Within r²SCAN+rVV10, MgAg(110) on CaO(100), fit 2 (remark: this method failed a lab check: work of separation) is found to have a work of separation W_sep of 0.667 J m-2.
TiAl(101) in contact with Al2O3(01−12) (corundum structure) was studied in r²SCAN+rVV10 (remark: this method failed a lab check: a work of adhesion's change between two substrates), where its work of separation W_sep equals 1.66 J m-2, its metal–substrate work of adhesion Wa (not exceeding 2σ_metal) equals 1.66 J m-2 and its angle of contact equals 101 degrees.
Within r²SCAN+rVV10, ScAl3(100) on LaRh2(100) is found to have a work of separation W_sep of 3.68 J m-2, a shortest interfacial contact distance of 2.38 Å and a Φ(ScAl3) − Φ(LaRh2) of 0.411 eV.
Hf(0001) on Ru(0001) was studied in r²SCAN+rVV10, where its work of separation W_sep equals 5.45 J m-2, its shortest interfacial contact distance equals 2.55 Å and its Φ(Hf) − Φ(Ru) equals -0.440 eV.
Fm-3m Ba2MgWO6(110) on F-43m ZnSe(110) was studied in r²SCAN+rVV10 with HSE06 band edges, where its band offset VBM(Ba2MgWO6) − VBM(ZnSe) equals -2.04 eV and its band offset CBM(Ba2MgWO6) − CBM(ZnSe) equals -0.0887 eV.
Within r²SCAN with HSE06 band edges, Rh/amorphous ZrO2 (remark: a learned potential made the glass; doubtful) is found to have a p-SBH of 3.15 eV.
K2SiF6(110) on Si(110) was studied in r²SCAN+rVV10, where its work of separation W_sep equals 0.242 J m-2, its shortest interfacial contact distance equals 1.87 Å and its interface dipole equals -1.57 eV.
Within r²SCAN+rVV10 with HSE06 band edges, MoSi2(001)/YPtSb(110) (remark: this method failed a lab check: a barrier's change between two metals on one substrate) is found to have an n-SBH of 0.744 eV and a p-SBH of -0.102 eV.